MoO2I adsorbed on Si-terminated Mo5Si3(110) was studied in detailed balance with unit sticking on r²SCAN+rVV10//rev-vdW-DF2 (remark: the same calculation in rev-vdW-DF2 missed its lab check on binding energies), where its desorption rate constant at 200 °C, log10(k/s⁻¹) equals -31.0, its desorption rate constant at 300 °C, log10(k/s⁻¹) equals -22.2 and its desorption rate constant at 400 °C, log10(k/s⁻¹) equals -16.1. A surface Mo atom (bonded to 10 Mo, and to Cl and Al of the adsorbate; 0.1 Å above the adsorbate-free surface's top heavy atom) beside intact adsorbed AlCl3 on adsorbate-free Mo (110) facet (adsorption density 0.89 nm⁻²) was studied in r²SCAN on r²SCAN+rVV10 geometries (remark: at best metastable, as a reacted form is lower), where its ground-state Bader charge of Mo equals 0.17 e and its q$_{Bader}$(Mo) with the core hole (hole charge included) equals -0.27 e. O in place of one Si atom 4.5 Å below the Si-terminated hexagonal MoSi2(10-11) surface (O moves off-site on relaxation) was studied in rev-vdW-DF2, where its vertical position of O above the clean surface's outermost atoms equals -3.53 Å, its deviation of the oxygen atom from the regular lattice position equals 1.14 Å, its distance between O and the closest Si atom equals 1.70 Å, its O Bader charge equals -1.40 e and its maximum atomic displacement d$_{max}$ in the host equals 0.27 Å. An ordered monolayer of the phosphonic acid C10H6F17O3P (R-PO(OH)2 → RPO3H* + ½ H2, R = 1H,1H,2H,2H-perfluorodecyl) on bare Cu(111) (3.04 molecules per nm², 1 per cell) was studied in BEEF-vdW on rev-vdW-DF2 geometries (remark: not checked against measurements), where its SAM formation energy per molecule vs the unfunctionalized surface and gas-phase precursor (negative if exothermic) equals -1.65 eV and its bare-substrate work function equals 4.98 eV. Within DD-r²SCAN, substitutional Hf on the In site next to substitutional Li on the Zn site in monoclinic ZnGaInO$_{4}$ (#10) (no cation disorder, lowest-energy defect geometry at each charge) (remark: the pair may not be bound; not checked against measurements) is found to have a transition level ε(2+/+) measured from the VBM of 0.69 eV, a pressure coefficient of the (+2/+1) transition level relative to the valence band maximum of -27 meV/GPa and a pressure coefficient of the depth of the (+2/+1) charge transition level below the conduction band edge of 50 meV/GPa. An O atom (bonded to 2 In and 2 Zn; 3.37 Å from the defect) at interstitial H (charge -1; as a hydroxyl; nearest metals Zn at 2.4 Å, Zn at 2.4 Å, Zn at 2.6 Å, In at 2.6 Å and In at 2.7 Å) in amorphous In-Ga-Zn oxide (In:Ga:Zn = 3:1:2) was studied in LAK on r²SCAN geometries (remark: such values missed their lab check; a learned potential made the glass; it may ionize in a larger cell; metals trap two of the electrons, and in HSE06 such forms are almost never as stable as charge +1), where its nuclear quadrupole coupling constant C_Q of ¹⁷O equals 2.98 MHz. an isolated slab with 6 metal-atom layers built from bulk P21/c ZrO$_{2}$ in the (100) orientation (+1.5% in-plane biaxial strain, unpassivated) was studied in r²SCAN+rVV10 (remark: not checked against measurements), where its mean bond length of surface oxygen with 2 cation neighbours equals 1.98 Å, its average net atomic charge (Bader) of surface oxygen with 2 cation neighbors equals -1.21 e, its mean bond length of surface oxygen with 4 cation neighbours equals 2.27 Å and its average net atomic charge (Bader) of surface oxygen with 4 cation neighbors equals -1.39 e. an α-In2Se3-type monolayer of In2S3 (at -1% biaxial strain, in a form with sixfold metals and the middle anion moved towards a lower metal, on the polar form's lattice) was studied in PBEsol (remark: not checked against measurements), where its energy difference ΔE with respect to the polar phase equals -55.65 meV per 5-atom cell.